compound & space group & system & method & remark & result \\
\hline
a-InGaZnO (In:Ga:Zn = 2:3:1) & - & In atom (neighbours O at 2.04, 2.12, 2.12, 2.19 and 2.19 Å; nearest metal Ga at 3.17 Å; 1.83 Å from the defect) at an O vacancy (charge +2; the missing O was bonded to 2 In and 2 Zn; nearest metals In at 1.8 Å, Zn at 2.0 Å, Zn at 2.3 Å, In at 3.0 Å and Ga at 3.3 Å) & HSE06 ΔSCF on r2SCAN geometries & not checked against measurements; a learned potential made the glass; without the cell's charged background, about 0.2 eV higher per unit of positive charge & In 3d BE shift vs. mean In BE of the defect-free film -0.26 eV \\
CoAl & Pm$\bar{3}$m & [110] tensile deformation with full transverse and shear relaxation & r2SCAN meta-GGA & run without spin, though a magnetic state lies lower at the highest stress; past the first instability in r2SCAN & smallest cobalt–aluminum separation at maximum stress between atoms that were neighbours at zero strain 2.39 Å; length of the longest original Co–Al bond at the stress maximum 2.84 Å; minimum Co–Co distance at maximum stress among atoms that are neighbors in the unstrained crystal 2.72 Å; largest separation of initially neighboring cobalt atoms at the highest stress reached 3.17 Å; minimum Al–Al distance at maximum stress among atoms that are neighbors in the unstrained crystal 2.72 Å; largest separation of initially neighboring aluminum atoms at the highest stress reached 3.17 Å \\
nitrided SiO2 on 4H-SiC(11-20) & - & O atom (bonded to 2 Si at 1.60 to 1.62 Å with an angle of 123°; 5.4 Å from the defect's centre; 3.3 Å into the amorphous SiO2 from the other interface) at interstitial H (charge -1; 3.5 Å into the amorphous SiO2 from the interface) in a stack & PBEsol ΔSCF on HSE06 geometries & atoms' shifts narrowly missed their lab check; one small model of the interface & XPS binding-energy shift of O 1s from the same atom's defect-free value -0.49 eV; O 1s chemical shift due to initial-state effects, relative to the same atom in the defect-free system -0.49 eV; final-state component of the O 1s CLS vs. the same atom in the defect-free cell 0.00 eV \\
c-BN & - & Cu incorporated on the B sublattice, charge 0, spin 1, about C2v symmetry, nucleus: N with 3 B at 1.49 to 1.53 Å and 1 Cu at 1.79 Å, 1.79 Å from the atom with the most spin, mean of 2 alike & r2SCAN on HSE06 geometries & - & quadrupolar coupling constant C$_Q$ for nitrogen-14 -1.57 MHz; Voronoi spin population of the atom 0.132 electrons \\
SiH$_3$SiH$_2$SiH$_2$ on Si-terminated tetragonal WSi$_2$(112) with 14.5 preadsorbed Si atoms/nm² & - & lateral cell area: 1.24 nm² & RPBE//rev-vdW-DF2 & the same calculation in rev-vdW-DF2 missed its lab check on clean surfaces; an adsorbed state may be short-lived; the search may have missed a lower arrangement of the layer & ΔE$_f$ [SiH$_4$(g)/H$_2$(g) reference] -0.11 eV; ΔE$_{ads}$ relative to the clean surface (positive = weaker adsorption) 0.12 eV \\
amorphous In-Zn oxide (In:Zn = 1:5) & - & Zn atom (bonded to 3 O; to 4 O without the defect; 2.35 Å from the defect) at an O vacancy with one H 2.3 Å away (charge -1; as H on metal; the missing O was bonded to 1 In and 4 Zn; the metals nearest to the vacant site are Zn at 1.5 Å, Zn at 1.7 Å, Zn at 2.0 Å, Zn at 2.4 Å and In at 2.4 Å) & r2SCAN meta-GGA & such values missed their lab check; a learned potential made the glass; it may ionize in a larger cell; metals trap two of the electrons, and in HSE06 such forms are almost never as stable as charge +1 & ⁶⁷Zn quadrupolar coupling constant C_Q 32.3 MHz; EFG asymmetry parameter η 0.63 \\
interstitial Mo in amorphous Ge$_2$As$_3$Se$_5$ & - & q = +4 e, Fermi level in mid-gap, arithmetic mean over the global-minimum sites of the cells & HSE06 on r2SCAN geometries & not checked against measurements; a learned potential made the glass; charge or spin leaves the guest in some cells; an electronic state is unsure; the guest binds to a flaw of the glass in some cells & solution energy relative to a free Mo atom -2.12 eV \\
amorphous InGaZnO$_4$ cooled from the melt at 3 K/ps & - & O atom (neighbours Ga at 1.85 Å (which has 5 O), Zn at 2.15 Å (4 O), In at 2.23 Å (6 O), In at 2.25 Å (5 O); 2.44 Å from the defect) at an O vacancy (charge +2; the missing O was bonded to 2 In and 1 Ga; nearest metals Ga at 2.3 Å, In at 2.5 Å, Zn at 2.6 Å, In at 2.9 Å and Zn at 3.2 Å) & LAK ΔSCF on r2SCAN geometries & not checked against measurements; a learned potential made the glass; includes a lasting rearrangement of the glass; without the cell's charged background, about 0.2 eV higher per unit of positive charge & O 1s BE shift vs. mean O BE of the defect-free film 0.37 eV \\